A neutral Mg vacancy in spinel MgIn2O4 (Fd-3m) (28-atom cell) was studied in WC, where its net spin magnetic moment per cell equals 2 Bohr magnetons and its largest atomic spin magnetic moment equals 0.467 Bohr magnetons.
Within WC, a 2D form of SnPtSe2S2 is found to have an EA of 4.65 eV.